Simulation summary

B3LYP run on Sc2InGaO6 in R3, R3 order with 33% unlike pairs (remark: doubtful: it includes the strain energy of another functional's geometry) finished: energy relative to the R-3 order with 67% unlike pairs = -7.928 meV/atom